Computed values

| formula | system | method | remark | M_tot (spin) for charge state 0 [μ_B] | d_min of the O atom (bond to Si, q = 0) [Å] | IAO charge on the oxygen atom (q = 0) [e] |
|---|---|---|---|---|---|---|
| substitutional O at the C site near the interface between SiO2 and the polar faces of 4H-SiC | Si-coordinated site (CN = 4) in 4H-SiC, d = 0.5 Å from interface 1, (0001) Si face in contact with SiO2 | hybrid DFT (HSE06) | one site in one model | 0.00 | 1.651 | -0.88 |